First-principles data

strontium tantalum hydride (SrTaH<sub>7</sub>) (P2<sub>1</sub>/m, #11) by DFT (r2SCAN) -> V/N 9.9 Å³/atom